Computed values

Crystal	Space group	System	Theory	Product ρλ of resistivity and mean free path (constant mean free path, along a) [×10⁻¹⁶ Ω m²]	Product ρλ of resistivity and mean free path (constant mean free path, along c) [×10⁻¹⁶ Ω m²]	Product ρλ of resistivity and mean free path (constant mean free path, from the conductivity's mean over directions) [×10⁻¹⁶ Ω m²]
AuPb2	I4/mcm	r2SCAN structure	GGA-PBEsol	14.4	17.1	15.2